DFT results

According to r2SCAN shifted to the HSE06 gap, YBiTeO6 (P-31c) has an ordinary refractive index at 589 nm of 2.18 and a refractive index along the c axis at 589 nm of 2.11.

According to r2SCAN+rVV10, BaSnSiS4 (P21/m) (remark: elastically unstable) has a stiffness matrix element C46 of -7.5 GPa.